DFT results

| crystal | space group | system | theory | remark | result |
|---|---|---|---|---|---|
| gas-phase dissociation Mo(CO)2(PMe3) → Mo(CO)2 + PMe3 | - | - | B2GP-PLYP-D3(BJ)//ωB97X-D3(BJ) | not checked against measurements; a ground state's spin is unsure | bond dissociation energy D_0 2.82 eV |
| ion-pair production in the gas phase (e + TiF₂(OH)₂ → TiF(OH)₂⁺ + F⁻ + e) | - | - | r²SCAN-D4//ωB97X-D3(BJ) | not checked against measurements | 0 K thermochemical limit for the reaction 10.44 eV |
| gas-phase reaction Ga(NH2)(NMe2)2 → Ga(NH2)(NMe2) + NMe2 | - | - | ωB97M(2)//PBE0-D3(BJ) | not checked against measurements | BDE_298 317.0 kJ/mol |
| hexagonal La₂O₃ | P3̄m1, trigonal | substitutional Re on the La site | HSE06 | spin-orbit coupling matters here, and is left out; less sure for a partly filled d or f shell; r2SCAN misplaces the host's 4f levels; the host's gap may be too narrow | (4+/3+) charge transition level above the VBM 1.74 eV; (4+/3+) charge transition level below the CBM 3.54 eV; (3+/2+) charge transition level above the VBM 2.52 eV; (3+/2+) charge transition level below the CBM 2.76 eV; (2+/0) charge transition level above the VBM 3.16 eV; (2+/0) charge transition level below the CBM 2.12 eV |
| removal of C₂H₄ from gaseous Mo(C₂H₄)(CO)₅ to leave Mo(CO)₅ | - | - | ωB97M-V//ωB97X-D3(BJ) | not checked against measurements | bond dissociation energy D_0 1.18 eV |
| perovskite-phase SrTiO₃ with Ti and O vacancies (1 and 2, respectively, per 8 formula units) | - | lowest-energy configuration found, zero stress, space group P1, pseudocubic axes with a ≤ b ≤ c | r²SCAN+rVV10 | this method missed its lab check; the cell is polar, so this may be a frozen ferroelectric's response; omits the quantum motion that keeps real SrTiO3 non-polar | soft-mode frequency ω_s in the a direction 86 1/cm; soft-mode wavenumber along b 81 1/cm; frequency of the c-polarised soft phonon 155 1/cm; Δε_soft/ε_ion along a 0.13; ratio of the soft-mode dielectric strength to the ionic permittivity along b 0.11; soft-mode fraction of the ionic dielectric constant along c 0.13 |
| HfCl₃(C₂H₄)⁻ formation by electron attachment to gas-phase HfCl₄(C₂H₄) with loss of a neutral chlorine atom | - | - | PBE0-D3(BJ)//ωB97X-D3(BJ) | not checked against measurements | 0 K thermochemical limit for the reaction 1.67 eV |
| aqueous half-reaction [Ru(OH)(H2O)5]²⁺ + e⁻ ⇌ [Ru(OH)(H2O)5]⁺ | - | - | LC-ωPBE-D3(BJ)/SMD//B3LYP-D4 with no outer waters and a literature proton hydration energy | the same calculation in ωB97M-V/SMD missed its lab check; the method's mean absolute error on like measurements is 0.44 V | standard redox potential (vs. SHE) -0.12 V |
| α-SiO₂(0001) (quartz) with 9.7 geminal Si–OH groups per nm² | - | surface O atom (bonded to H and Si, and to Al of the adsorbate; donating an H bond to O; 0.1 Å below the adsorbate-free surface's top heavy atom) beside intact adsorbed AlMe3, adsorbate coverage of 0.70 per nm² | HSE06 ΔSCF on r²SCAN+rVV10 geometries | its lab check passed, but had no case like this | oxygen 1s ionisation energy referred to the adsorbate-free surface's vacuum level after calibration against a single measured line 538.77 eV; ΔBE(O 1s) vs. the substrate peak 0.79 eV |
| nitrided SiO2 on 4H-SiC(11-20) | - | N atom (bonded to 3 Si at 1.76 to 1.78 Å; 1.8 Å from the defect's centre; 0.9 Å into the 4H-SiC from the interface) at a Si dangling bond (backed by two C and one N) (charge 0; spin moment 1 μB; 0.7 Å into the 4H-SiC from the interface) in a stack | PBEsol ΔSCF on HSE06 geometries | atoms' shifts narrowly missed their lab check; one small model of the interface; the mean of any spin-split line | N 1s chemical shift relative to the same atom in the absence of the defect -0.02 eV |
| AlHI₂ on Al/Co-terminated CoAl(110) | - | - | rev-vdW-DF2 | this method missed its lab check; an adsorbate has partly split; some starts fell apart, so it may be short-lived | E_ads (negative if bound) -3.48 eV; energy of formation from Al(s), HI(g) and H₂(g) -4.90 eV |
| aqueous [YCl2(OH)(H2O)4] | - | pentagonal bipyramidal, singlet | ωB97M-V/SMD//B3LYP-D4 with no outer waters | - | IAO charge on Y 1.17 e; average net charge per Cl ligand from IAO population analysis -0.63 e; mean IAO charge of the aqua ligands 0.15 e; net IAO charge on coordinated hydroxide -0.50 e; IAO partial charge of the most positively charged hydrogen atom 0.432 e |